First-principles data

r²SCAN + SOC run on P4ON6 (Pnnm), CB electrons finished: Seebeck coefficient at 600 K and a carrier concentration of 1e+18 cm⁻³ = -643 μV/K, Seebeck coefficient at 600 K and a carrier concentration of 1e+19 cm⁻³ = -445 μV/K, Seebeck coefficient at 600 K and a carrier concentration of 1e+20 cm⁻³ = -250 μV/K, Seebeck coefficient at 600 K and a carrier concentration of 1e+21 cm⁻³ = -86 μV/K
r²SCAN run on cubic ZnIn2S4 finished: maximum phonon frequency = 357 cm-1, average phonon frequency ⟨ω⟩ = 195 cm-1, Debye temp. (from avg. phonon frequency) = 375 K, largest gap in the phonon spectrum = 11 cm-1, phonon zero-point energy E_ZP = 36.3 meV per atom, specific heat c_v at 298 K = 0.378 J/(g K)
r²SCAN+U and HSE06 run on ErCrO3 (Pnma) finished: centre of the most intense infrared absorption band = 481 cm-1, integrated molar absorption coefficient of the strongest IR band = 608 km/mol, total IR intensity = 4287 km/mol, max. polar LO freq. = 734 cm-1
r²SCAN + SOC run on YbMg2Bi2 (P-3m1), p-type carriers (remark: The undoped crystal's own electrons and holes change the coefficient by 10 μV/K or more up to 10²¹ per cm³ at 300 K, up to 10²¹ at 600 K and up to 10²¹ at 900 K, and the second set's often at heavier doping and lower temperature too. Those values, of which some even have their sign reversed, hang on the overlap, and on giving electrons and holes the same relaxation time. r2SCAN can close a real gap; The holes are so heavy that they may hop rather than move in bands, which the calculation assumes) finished: Seebeck coefficient at 600 K and a carrier concentration of 1e+18 cm⁻³ = -86 μV/K, Seebeck coefficient at 600 K and a carrier concentration of 1e+19 cm⁻³ = -86 μV/K, Seebeck coefficient at 600 K and a carrier concentration of 1e+20 cm⁻³ = -88 μV/K, Seebeck coefficient at 600 K and a carrier concentration of 1e+21 cm⁻³ = -100 μV/K
HSE06 + SOC run on ZnIn2Te4 (I-4), holes finished: Seebeck coefficient at 300 K and a carrier concentration of 1e+18 cm⁻³ = 434 μV/K, Seebeck coefficient at 300 K and a carrier concentration of 1e+19 cm⁻³ = 253 μV/K, Seebeck coefficient at 300 K and a carrier concentration of 1e+20 cm⁻³ = 110 μV/K, Seebeck coefficient at 300 K and a carrier concentration of 1e+21 cm⁻³ = 32 μV/K
r²SCAN run on YPd2Si2 (I4/mmm) finished: electrical resistivity along the a axis at 300 K = 21 μΩ-cm, resistivity parallel to c at 300 K = 8.7 μΩ-cm
r²SCAN run on La5O2NS4 (C2/m) finished: average on-site harmonic force constant for lanthanum = 157 N/m, average on-site harmonic force constant for oxygen = 117 N/m, average on-site harmonic force constant for nitrogen = 133 N/m, average on-site harmonic force constant for sulfur = 89 N/m
r²SCAN run on wurtzite GaP (P63mc) (remark: signs depend on the cell's orientation) finished: piezoelectric stress coefficient e15 = 0.02 C m⁻², piezoelectric stress coefficient e31 = 0.03 C m⁻², piezoelectric stress coefficient e33 = -0.21 C m⁻²
r²SCAN run on Ca2ZnO3 (Cmc21) finished: calculated E_gap = 2.97 eV
HSE06 + SOC run on Ca4Hf4O11 (Pm) finished: intrinsic Seebeck coefficient along the direction of highest electrical conductivity at 900 K = -353 μV/K, thermoelectric power of the undoped crystal along its second-best conducting axis at 900 K = 585 μV/K, Seebeck coefficient S of the undoped material at 900 K along the principal axis of lowest conductivity = 269 μV/K
r²SCAN + SOC run on LaYCu2O2Te2 (P4mm), electrons finished: maximum S²σ/τ at 300 K = 7.3 ×10¹⁰ W/(m K² s), maximum S²σ/τ at 600 K = 21 ×10¹⁰ W/(m K² s), maximum S²σ/τ at 900 K = 37 ×10¹⁰ W/(m K² s)
r²SCAN run on ZnV2Te2O10 (P-1) (remark: without LO-TO splitting) finished: maximum zone-center phonon frequency (no LO-TO splitting) = 904 cm-1
r²SCAN + SOC run on Li4NH (I41/a), CB electrons finished: Seebeck coefficient at 600 K and a carrier concentration of 1e+18 cm⁻³ = -512 μV/K, Seebeck coefficient at 600 K and a carrier concentration of 1e+19 cm⁻³ = -317 μV/K, Seebeck coefficient at 600 K and a carrier concentration of 1e+20 cm⁻³ = -155 μV/K, Seebeck coefficient at 600 K and a carrier concentration of 1e+21 cm⁻³ = -122 μV/K
r²SCAN run on TiGe (Cmcm) finished: Drude plasma frequency = 2.8 eV, square root of the mean-square Fermi velocity = 0.33 ×10⁶ m/s, electron–phonon coupling-weighted log-average phonon energy ħω_log = 20 meV, α²F(ω)/ω-weighted RMS phonon energy = 24 meV, product λ⟨ω²⟩ of electron-phonon coupling strength and mean-square phonon energy = 180 meV², median phonon energy weighted by α²F(ω)/ω = 20 meV
r²SCAN run on La6Al2GeS14 (P3) (remark: signs depend on the cell's orientation) finished: SHG tensor component d33 = -2.87 pm/V, SHG tensor component d31 = 2.68 pm/V, SHG tensor component d11 = 1.83 pm/V, SHG tensor component d22 = 1.48 pm/V
r²SCAN+rVV10 run on Ba2TeF2 (I4/mmm), evaluated at temperature T = 600 K finished: cubic-to-harmonic force ratio in percent at classical thermal displacements = 30, percentage contribution of four-phonon processes to the scattering of heat-carrying phonons = 20, coherence contribution to lattice thermal conductivity in percent = 6
r²SCAN + SOC run on Bi2Sb2S3 (R-3m), holes (remark: The undoped crystal's own electrons and holes change the coefficient by 10 μV/K or more up to 10¹⁸ per cm³ at 300 K, up to 10²⁰ at 600 K and up to 10²⁰ at 900 K, and the second set's often at heavier doping and lower temperature too. Those values, of which some even have their sign reversed, hang on the gap, and on giving electrons and holes the same relaxation time. r2SCAN usually makes a gap too narrow. HSE06 gives these bands a gap of 0.20 eV) finished: Seebeck coefficient at 300 K and a carrier concentration of 1e+18 cm⁻³ = 268 μV/K, Seebeck coefficient at 300 K and a carrier concentration of 1e+19 cm⁻³ = 244 μV/K, Seebeck coefficient at 300 K and a carrier concentration of 1e+20 cm⁻³ = 107 μV/K, Seebeck coefficient at 300 K and a carrier concentration of 1e+21 cm⁻³ = 22 μV/K
r²SCAN+rVV10 and r²SCAN run on MgCdTe2 (Pmn21) (remark: signs depend on the cell's orientation) finished: piezoelectric stress coefficient e15 = -0.10 C m⁻², piezoelectric stress coefficient e24 = -0.10 C m⁻², piezoelectric stress coefficient e31 = -0.12 C m⁻², piezoelectric stress coefficient e32 = -0.11 C m⁻², piezoelectric stress coefficient e33 = 0.17 C m⁻²
r²SCAN run on SrGaPO (P63mc), evaluated at temperature T = 300 K finished: median free path of the heat carriers = 37 nm, v_median of heat-carrying phonons = 2.7 km/s, median phonon lifetime (heat-carrying modes) = 15 ps
r²SCAN run on AgMg2InS4 (Cm) finished: elastic modulus c46 = 0.0 GPa
r²SCAN+rVV10 run on SiTe (Cmc21), evaluated at temperature T = 300 K finished: median free path of the heat carriers = 26 nm, v_median of heat-carrying phonons = 2.1 km/s, median phonon lifetime (heat-carrying modes) = 15 ps
HSE06 + SOC run on AgIn5S8 (F-43m), electrons finished: maximum S²σ/τ at 300 K = 1.5 ×10¹⁰ W/(m K² s), maximum S²σ/τ at 600 K = 4.0 ×10¹⁰ W/(m K² s), maximum S²σ/τ at 900 K = 7.2 ×10¹⁰ W/(m K² s)
r²SCAN run on Na5Co2S4Br (I4mm) finished: rms vibrational amplitude of sodium in the c direction at 298 K = 0.155 Å, Na RMS displacement ⊥ c at 298 K = 0.148 Å, rms vibrational amplitude of cobalt in the c direction at 298 K = 0.105 Å, Co RMS displacement ⊥ c at 298 K = 0.108 Å, rms vibrational amplitude of sulfur in the c direction at 298 K = 0.108 Å, S RMS displacement ⊥ c at 298 K = 0.111 Å
GGA-PBEsol run on UPd5Al2 (I4/mmm) finished: electrical resistivity along the a axis at 300 K = 17 μΩ-cm, resistivity parallel to c at 300 K = 31 μΩ-cm
r²SCAN+U run on layered Li2MnO3 (C2/m) finished: root-mean-square displacement of lithium atoms along a at 298 K = 0.114 Å, r.m.s. amplitude of vibration of lithium parallel to the b axis at 298 K = 0.108 Å, rms vibrational amplitude of lithium in the c direction at 298 K = 0.109 Å, root-mean-square displacement of manganese atoms along a at 298 K = 0.052 Å, r.m.s. amplitude of vibration of manganese parallel to the b axis at 298 K = 0.052 Å, rms vibrational amplitude of manganese in the c direction at 298 K = 0.056 Å
r²SCAN run on HfCoGa (P-62m) finished: phonon free energy at 50 K = 30 meV per atom, phonon free energy at 100 K = 27 meV per atom, phonon free energy at 200 K = 8 meV per atom, phonon free energy at 298 K = -21 meV per atom, phonon free energy at 600 K = -154 meV per atom, phonon free energy at 1000 K = -390 meV per atom
r²SCAN + SOC run on Ta9VO25 (I-4), CB electrons finished: Seebeck coefficient at 600 K and a carrier concentration of 1e+18 cm⁻³ = -655 μV/K, Seebeck coefficient at 600 K and a carrier concentration of 1e+19 cm⁻³ = -457 μV/K, Seebeck coefficient at 600 K and a carrier concentration of 1e+20 cm⁻³ = -256 μV/K, Seebeck coefficient at 600 K and a carrier concentration of 1e+21 cm⁻³ = -58 μV/K
r²SCAN + SOC run on Sr2Ca2Bi2S (I4/mmm), electrons (remark: The undoped crystal's own electrons and holes change the coefficient by 10 μV/K or more up to 10¹⁸ per cm³ at 900 K, and the second set's often at heavier doping and lower temperature too. Those values hang on the gap, and on giving electrons and holes the same relaxation time. r2SCAN usually makes a gap too narrow) finished: Seebeck coefficient at 900 K and a carrier concentration of 1e+18 cm⁻³ = -324 μV/K, Seebeck coefficient at 900 K and a carrier concentration of 1e+19 cm⁻³ = -357 μV/K, Seebeck coefficient at 900 K and a carrier concentration of 1e+20 cm⁻³ = -199 μV/K, Seebeck coefficient at 900 K and a carrier concentration of 1e+21 cm⁻³ = -101 μV/K
r²SCAN run on B (Pnnm), evaluated at temperature T = 600 K finished: κ_lat = 16 W m⁻¹ K⁻¹, isotope-pure lattice thermal conductivity (LTC) = 17 W m⁻¹ K⁻¹, κ_lat (grain size 100 nm) = 10 W m⁻¹ K⁻¹, phononic thermal diffusivity = 3.4 mm²/s, volumetric heat capacity at constant volume = 4.68 MJ/(m³ K), heat-capacity-weighted anharmonic linewidth-to-frequency ratio in percent = 1.4
r²SCAN run on BaSrBiSbO6 (R3) finished: ordinary index of refraction n_o (E ⊥ c) = 2.203, index of refraction for c-polarized light = 2.138
r²SCAN run on LaBiO3 (R3c) finished: calculated direct band gap with SOC = 3.32 eV
r²SCAN run on CoAsS (P213) (remark: signs depend on the cell's orientation) finished: electronic contribution to the electro-optic coefficient r41 = 0.12 pm/V